First-principles data

formula; symmetry; theory; ΔHf [eV per atom]
VMnFeSi; No. 129; DFT-PBE; -0.55
ordered Sr1.25Ca0.75Si; No. 6; DFT-r2SCAN; -0.52
ScCuSi; No. 62; DFT-r2SCAN; -0.69
Dy2Rh3Si; No. 166; DFT-PBE; -0.96